Computed values

compound  system  theory  remark  log10 θ_mol,eq (fractional, non-reactive) at 400 °C
clean (110) facet of W  MoCl5 adsorbed on a full inhibitor layer of CF3C2H4SH (bound by CF3C2H4SH → C3H4SF3* + ½ H2; 6.1 per nm²), 1.48 nm² cell, gas at 10 Pa  transition-state theory on r²SCAN+rVV10  not checked against measurements; with estimated vibrations  -11.0